GeSi₃ [P3m1], P-for-Si substitution (site 5 of 9), 1/27 substitution / DFT-r2SCAN (remark: doubtful) / total spin moment ms of the cell 0.250 Bohr magnetons / max. atomic spin moment ms 0.017 Bohr magnetons
In₃GaTe₂Se₂ [P3m1], Bi-for-Te substitution (site 1 of 2), 1/8 substitution / r2SCAN+rVV10 (remark: doubtful: the moment doesn't fit the electron count, so bands are partly filled on this k-mesh) / total spin moment ms of the cell 0.556 Bohr magnetons / max. atomic spin moment ms 0.235 Bohr magnetons
Na₂Ga₂Se₃ [C2/m], Br-for-Se substitution (site 1 of 2), 1/12 substitution / DFT-PBE (remark: doubtful: the moment doesn't fit the electron count, so bands are partly filled on this k-mesh) / total spin moment ms of the cell 0.750 Bohr magnetons / max. atomic spin moment ms 0.117 Bohr magnetons
3C-SiC [F-43m], In substituting for Si, 1 in 27 / DFT-PBEsol (remark: doubtful: the moment doesn't fit the electron count, so bands are partly filled on this k-mesh) / total spin moment ms of the cell 0.778 Bohr magnetons / max. atomic spin moment ms 0.061 Bohr magnetons
Ge3N4 [I-43d], neutral N vacancy, 28-atom cell / PBE+D3 / total spin moment ms of the cell 0.919 Bohr magnetons / max. atomic spin moment ms 0.149 Bohr magnetons
calcium chloride [Fm3̄m], neutral vacant Cl site, 24-atom host supercell / PBE+D3(BJ) (remark: doubtful) / total spin moment ms of the cell 0.000 Bohr magnetons / max. atomic spin moment ms 0.000 Bohr magnetons
LuScSi2O7 [C2], N substituting for O (site 3 of 4), 1 in 21 / DFT-PBE / total spin moment ms of the cell 1 Bohr magnetons / max. atomic spin moment ms 0.837 Bohr magnetons
Cd₂Zn₃O₅ [Cm], N-for-O substitution (site 2 of 5), 1/15 substitution / WC / total spin moment ms of the cell 1.005 Bohr magnetons / max. atomic spin moment ms 0.601 Bohr magnetons
Li₂TaNbO₆ [R3], Mo-for-Ta substitution, 1/4 substitution / r2SCAN+rVV10 (remark: doubtful) / total spin moment ms of the cell 1 Bohr magnetons
InGa₃AlP₅ [R3m], neutral vacant P site (site 3 of 5), 40-atom host supercell / DFT-r2SCAN (remark: doubtful) / total spin moment ms of the cell 1 Bohr magnetons
titanium dioxide-II, neutral Li in an interstitial position, 24-atom host supercell / DFT-PBEsol / total spin moment ms of the cell 0.934 Bohr magnetons / max. atomic spin moment ms 0.130 Bohr magnetons
Hf₃TiS₈ [P2/m], neutral vacant Hf site (site 3 of 3), 24-atom host supercell / DFT (LDA) (remark: doubtful: the moment doesn't fit the electron count, so bands are partly filled on this k-mesh) / total spin moment ms of the cell 0.523 Bohr magnetons / max. atomic spin moment ms 0.091 Bohr magnetons
W₃MoO₁₂ [P4], N-for-O substitution (site 6 of 6), 1/24 substitution / DFT-PBEsol (remark: doubtful) / total spin moment ms of the cell 1 Bohr magnetons
CuPt-ordered InGaP₂, Ti-for-In substitution, 1/7 substitution / DFT-PBE / total spin moment ms of the cell 0.942 Bohr magnetons / max. atomic spin moment ms 0.561 Bohr magnetons
Hf₃ZrO₈ [P2/m], neutral vacant Hf site (site 1 of 2), 24-atom host supercell / DFT-PBEsol / total spin moment ms of the cell 3.912 Bohr magnetons / max. atomic spin moment ms 0.591 Bohr magnetons
Sn₃GeO₈ [Pmmm], neutral vacant Sn site (site 1 of 3), 24-atom host supercell / DFT-PBE / total spin moment ms of the cell 3.965 Bohr magnetons / max. atomic spin moment ms 0.484 Bohr magnetons
Cs₂SrV₄O₁₂ [P4/mmm], F-for-O substitution (2-fold site), with 4.17% fluorine / DFT-PBEsol / total spin moment ms of the cell 1 Bohr magnetons / max. atomic spin moment ms 0.355 Bohr magnetons
In₂AlN₃ [P3m1], neutral vacant N site (next to 3 Al and 1 In), 24-atom host supercell / DFT-PBE (remark: doubtful) / total spin moment ms of the cell 0.002 Bohr magnetons / max. atomic spin moment ms 0.000 Bohr magnetons
Ge₃Si₃N₈ [Cc], Bi-for-Ge substitution (site 3 of 3), 1/6 substitution / DFT-r2SCAN (remark: doubtful) / total spin moment ms of the cell 1 Bohr magnetons
Ti₂Pt₂GeSi [P4̄m2], As-for-Ge substitution, 1/4 substitution / DFT-HSE06 (remark: doubtful) / total spin moment ms of the cell 0.495 Bohr magnetons / max. atomic spin moment ms 0.055 Bohr magnetons
chalcopyrite copper indium diselenide [I4̄2d], neutral antisite Cu on the Se sublattice, 32-atom host supercell / DFT-PBEsol (remark: doubtful) / total spin moment ms of the cell 0.442 Bohr magnetons / max. atomic spin moment ms 0.038 Bohr magnetons
half-Heusler lithium zinc phosphide, neutral antisite Li on the Zn sublattice, 24-atom host supercell / DFT-PBE (remark: doubtful) / total spin moment ms of the cell 0.000 Bohr magnetons / max. atomic spin moment ms 0.000 Bohr magnetons
VAl₃O₆ [R3], Ti-for-vanadium substitution, 1/4 substitution / DFT-PBE / total spin moment ms of the cell 7 Bohr magnetons / max. atomic spin moment ms 1.654 Bohr magnetons
HfZrO4 [Pban], In substituting for Hf, 1 in 4 / WC (remark: doubtful: the moment doesn't fit the electron count, so bands are partly filled on this k-mesh) / total spin moment ms of the cell 0.534 Bohr magnetons / max. atomic spin moment ms 0.025 Bohr magnetons
Li₄Nb₃Mn₃Te₂O₁₆ [Cm], neutral vacant Li site (site 1 of 4), 28-atom host supercell / DFT-PBE (remark: not the ground state) / total spin moment ms of the cell 15 Bohr magnetons / max. atomic spin moment ms 3.938 Bohr magnetons
Be2SiGeAs4 [I-4], Sb substituting for Si, 1 in 5 / DFT-PBE (remark: doubtful: the moment doesn't fit the electron count, so bands are partly filled on this k-mesh) / total spin moment ms of the cell 0.501 Bohr magnetons / max. atomic spin moment ms 0.039 Bohr magnetons
MgZnSi₂N₄ [P2₁], neutral vacant N site (site 1 of 4), 32-atom host supercell / DFT-PBE / total spin moment ms of the cell 1 Bohr magnetons / max. atomic spin moment ms 0.064 Bohr magnetons
2H-WSe2 [P63/mmc], neutral H interstitial, under +0.8% of biaxial strain in the (0001) plane, 24-atom cell / SCAN (remark: doubtful) / total spin moment ms of the cell 0.013 Bohr magnetons / max. atomic spin moment ms 0.003 Bohr magnetons
rock-salt ZnO [Fm-3m], N substituting for O, 1 in 16 / BLYP (remark: doubtful: the moment doesn't fit the electron count, so bands are partly filled on this k-mesh) / total spin moment ms of the cell 0.809 Bohr magnetons / max. atomic spin moment ms 0.207 Bohr magnetons
GeSi15 [P3m1], neutral Si interstitial, 48-atom cell / DFT-PBEsol (remark: doubtful) / total spin moment ms of the cell 0.398 Bohr magnetons / max. atomic spin moment ms 0.043 Bohr magnetons
GeSi5N8 [Pm], neutral Si vacancy (site 2 of 5), 28-atom cell / DFT-HSE06 (remark: doubtful) / total spin moment ms of the cell 4 Bohr magnetons
wurtzite gallium phosphide, neutral vacant P site, 36-atom host supercell / DFT-PBE (remark: doubtful) / total spin moment ms of the cell 0.331 Bohr magnetons / max. atomic spin moment ms 0.033 Bohr magnetons